DFT results

- CsInI4 in P21/c, monoclinic: r2SCAN+rVV10 elastic constant (C11) 17.8 GPa, elastic constant (C12) 5.9 GPa, elastic constant (C13) 5.5 GPa, elastic constant (C22) 20.5 GPa, elastic constant (C23) 6.1 GPa, elastic constant (C33) 19.9 GPa
- Y3Ni4P4 in Immm, orthorhombic: r2SCAN nearest neighbours (Ni–P) 2.17 Å, nearest neighbours (Y–Ni) 2.92 Å, nearest neighbours (Y–P) 2.92 Å
- AlPS4 in P-42c, tetragonal: r2SCAN+rVV10 gap slope with pressure -206 meV/GPa, calculated gap slope with log volume 3.28 eV, calculated least direct gap slope with log volume 1.88 eV, hydrostatic bulk modulus 15.9 GPa
- Ca8Pd3Au2 in Cmmm, orthorhombic: r2SCAN plasma frequency 3.06 eV, rms Fermi velocity 4.99 ×10⁵ m/s, resistivity times mean free path 27.1 ×10⁻¹⁶ Ω m², lowest plasma frequency 2.85 eV, highest plasma frequency 3.36 eV, resistivity times mean free path along best axis 23.0 ×10⁻¹⁶ Ω m²